DFT results

ordered MoS0.5Se1.5 (space group P2_1/m); GLLB-SC (remark: doubtful); electron effective mass m* 0.58 mₑ
AgP2SbSe6 (space group C2), sheet, 2 layers; r2SCAN+D3(BJ); electron effective mass m* 0.52 mₑ